Formula & Case & Functional & Ionization energy [eV] \\
\hline
bismuth(III) telluride & 2D sheet & r2SCAN+D3(BJ) & 5.43 \\